First-principles data

| formula | method | Cr-N internuclear distance to the outgoing ligand in the undissociated reactant [Å] | Wiberg-Mayer bond order to the leaving group (total) | relaxed force constant of the dissociating bond [N/m] | net charge on the dissociating ligand in the undissociated reactant from Bader analysis [e] | D_e to unrelaxed fragments [kJ mol⁻¹] |
|---|---|---|---|---|---|---|
| gas-phase reaction Cr(CO)5(NH3) → Cr(CO)5 + NH3 | PBE0-D3(BJ) | 2.197 | 0.29 | 106 | 0.12 | 132 |